gaseous La(vinyl)3 (name: trivinyllanthanum) was studied in ωB97X-D3(BJ), where its lanthanum–carbon distance (centre to ligand) equals 2.475 Å and its carbon–lanthanum–carbon angle equals 116 °.